r²SCAN predicts that W3In in #123 has an average volume per atom of 17.1 Å³ per atom.